Formula  Space group  System  Method  Remark  Result
TiFeCl6  R3  isolated sheet, 1-layer  rev-vdW-DF2  -  net moment 0.50 μB/atom
orthorhombic chromium diiodide  -  -  DFT (LDA)  doubtful  net moment 1.33 μB/atom
Sc2InN3  I4/mmm  Al(Sc) center, sublattice concentration 1/10  DFT-r2SCAN  -  calculated widest gap near the Fermi level 1.073 eV; calculated gap between filled and empty levels 1.073 eV
diamond cubic silicon  Fd-3m  B(Si) center, sublattice concentration 1/32  DFT-PBE  -  lattice constant a 5.414 Å; mean distance from the doped site to its 4 nearest neighbours 2.072 Å; change in volume per atom -2.935 %
NbTa2TiO8  P-1  -  DFT-PBEsol  -  mean distance from Ta to its 6 nearest neighbours 2.017 Å
SnSiGe2  R3m  (11-20)-oriented surface, film thickness: 6.3 Å, termination: H  DFT (LDA)  -  ionization energy 4.61 eV
Ge2SbAuTe5  P3m1  I(Te) center (next to 6 Ge), sublattice concentration 1/20  optB88-vdW  -  density of states within about 0.4 eV of the Fermi level 0.477 states/eV per atom
α-silicon nitride  P31c  C(N) center (site 4 of 4), sublattice concentration 1/16  DFT (LDA)  doubtful  substitution energy 4.66 eV